Computed values

Within r2SCAN+rVV10, triclinic Tl3CdSbO4 [P-1] is found to have a volume per atom of 20.4 Å³/atom.
Within r2SCAN+rVV10, RbLa2AsS2 [P-3m1] is found to have a calculated band-gap energy of 1.33 eV.
cubic Rb2SnBr6 was studied in an optimally tuned hybrid with spin-orbit coupling, where its calculated band-gap energy equals 3.27 eV.
Ca2BrCl3 [Pmn21] was studied in r2SCAN+rVV10, where its density equals 3.15 g/cm³ and its cohesive energy equals 4.29 eV atom⁻¹.